PET-OMAD-S (machine-learned potential) predicts that Ga2TeS (R-3m) (remark: without LO-TO splitting) has a maximum zone-center phonon frequency (no LO-TO splitting) of 157 cm^-1.
PBEsol predicts that GeSiO4 (Cmmm) (-3% biaxial strain in the (001) plane) has an atomic volume of 8.3 Å³ per atom.
PBEsol gives TlGaBi2 (P-4m2) a heat of formation of 0.06 eV per atom.
LDA predicts that La2TiGaO6 (P4/mmm) has an atomic volume of 11.5 Å³ per atom.
r2SCAN predicts that La2YAlO6 (C2/m) has an atomic volume of 13.0 Å³ per atom.
PET-OMat-S (machine-learned potential) gives W4Cr (R-3m) (ε_biax = -3% in the (11-20) plane) a total energy per atom referenced to zero strain of 44.86 meV per atom and an avg. in-plane stress (+ = tension) of -16.58 GPa.
PET-OMat-S (machine-learned potential) predicts that SnSi7 (Pm) (-0.5% biaxial strain in the (001) plane) has an atomic volume of 21.9 Å³ per atom.
SevenNet-l3i5 (machine-learned potential) gives beta1-NiZn a heat of formation of -0.26 eV per atom.